With optPBE-vdW, we obtain for the (0001) face of Au [R3̄m] (7.1 Å thick layer) (remark: doubtful) a work function of 5.44 eV. In experiments on Au (Fm-3m), the work function is 4.9 eV (293 K, typical value). Calculations on platinum sulfide (Pt₅S₄) [P2₁/c] with r2SCAN yield an energy of formation of -0.43 eV/atom. Calculations on a (010)-oriented film of intermetallic V₃WRu₂ (t_film ≈ 13 Å, surface ∥ parent {110}_cubic) with r2SCAN yield a work function of 4.83 eV. Calculations on a (101̄0)-oriented film of intermetallic Mg₃Y₃Pd₂Au (slab thickness of about 13 Å, surface indexed in the ordered cell) with HSE06 yield a density of states within about 0.2 eV of the Fermi level of 0.713 states/eV per atom. Calculations on P_B in molybdenum boride (MoB₃) [R3̄m] (sublattice concentration 1/24) with HSE06 yield a density of states within about 0.4 eV of the Fermi level of 0.136 states/eV per atom. Calculations on neutral V_S (5-fold site) in CsPS₃ [Immm] (40-atom simulation cell, with respect to the elemental phases) with r2SCAN yield a defect formation energy of 1.09 eV. Calculations on Sb_As (site 1 of 2) in hafnium arsenide (Hf₂As) [P31m] (sublattice concentration 1/9) with optB88-vdW (remark: doubtful: it includes the strain energy of another functional's geometry) yield a substitution energy of 1.66 eV. Calculations on UFeAs2 [P4/nmm] with PBEsol yield a density of states within about 0.4 eV of the Fermi level of 1.657 states/eV per atom and a spin polarisation near the Fermi level of 10.91 %. Calculations on Cu_Zn (site 3 of 3) in MgZn₃Se₃Te [R3m] (sublattice concentration 1/12) with SevenNet-l3i5 (machine-learned potential) yield a substitution energy of 0.99 eV. Calculations on barium strontium iridium oxide (BaSrIrO₄) [Cmcm] with MS0 (remark: doubtful: it includes the strain energy of another functional's geometry) yield an energy of formation of -2.02 eV/atom. Calculations on the (001) surface of Mg8Ga [I4/mmm] (4.4 Å film) with PBEsol yield a surface energy of 0.77 J/m2. Calculations on a (010)-oriented film of lutetium yttrium oxide (LuYO₄) (slab thickness of about 7 Å, surface indexed in the ordered cell) with TM yield an ionization energy of 4.23 eV.